DFT results

Within DFT-r2SCAN, ScPd9Cu2 [P4/mmm] is found to have a ΔH_f of -0.33 eV/atom. tetragonal La2Pd3CuP4 [No. 115] was studied in DFT-r2SCAN, where its ΔH_f equals -1.00 eV/atom. Within DFT-r2SCAN, Sc3Cu8Ga [R3m] is found to have a ΔH_f of -0.23 eV/atom. HfTiGe2O8 [I-4m2] was studied in DFT-r2SCAN, where its ΔH_f equals -2.59 eV/atom. Within r²SCAN+U, MgFe2O5 [Cmcm] is found to have a ΔH_f of -1.69 eV/atom. cubic TiPdAuAl [No. 216] was studied in DFT-r2SCAN, where its ΔH_f equals -0.62 eV/atom. Within DFT-r2SCAN, triclinic NH4Zn4(NH3)(PO4)3 [No. 2] is found to have a ΔH_f of -1.62 eV/atom. hexagonal Ta2Fe3Ru [No. 194] was studied in DFT-r2SCAN, where its ΔH_f equals -0.13 eV/atom. orthorhombic KVO(PO4) [No. 19] was studied in r²SCAN+U, where its ΔH_f equals -2.56 eV/atom. Within r²SCAN+U, monoclinic Sr2UAmO6 [No. 14] is found to have a ΔH_f of -3.42 eV/atom. Within DFT-r2SCAN, cubic PdGa2 [No. 225] is found to have a ΔH_f of -0.44 eV/atom. Within DFT-r2SCAN, LaY4Mg5 [P4/mmm] is found to have a ΔH_f of -0.11 eV/atom.